Rb2CuCl4·2H2O (P42/mnm) | r²SCAN | density: 2.94 g/cm³
Pd2PbBi (Cmc21) | r²SCAN | density: 12.3 g/cm³
La2Co3 (P-3m1) | r²SCAN+rVV10 | density: 6.64 g/cm³
Ag2 O5 Si2 (Pbcn) | r²SCAN | density: 4.63 g/cm³
Al1 Ta8 (I4/mmm) | r²SCAN | density: 15.3 g/cm³
Bi1 Ca1 Pd2 (Pmmn) | r²SCAN (remark: elastically unstable) | density: 8.86 g/cm³
Ga16 Rh7 Ti6 (Fm-3m) | r²SCAN | density: 8.02 g/cm³
Ba2 O5 Te1 (C2/c) | r²SCAN (remark: elastically unstable) | density: 6.27 g/cm³
MgRhPdGa (F-43m) | r²SCAN | density: 8.81 g/cm³
C14H14Cl2N4Pb (P2/c) | r²SCAN+rVV10 | density: 2.10 g/cm³
Ag1 Pt3 Sn4 Sr2 (P-4m2) | r²SCAN | density: 9.46 g/cm³
Ca5 La1 Sr4 (P4/mmm) | r²SCAN | density: 2.39 g/cm³
Ba2 Ga1 S5 Sb1 (Cmc21) | r²SCAN+rVV10 | density: 4.44 g/cm³
Rb2GaB5O10·4H2O (C2221) | r²SCAN | density: 2.53 g/cm³
YCo2CmO6 (Pmc21) | r²SCAN+U | density: 8.59 g/cm³ | net moment: 0.00 μB per formula unit | formation energy with spin-orbit coupling: -2.498 eV/atom
Br6 Li2 Ru1 (P-31m) | r²SCAN+rVV10 | density: 4.40 g/cm³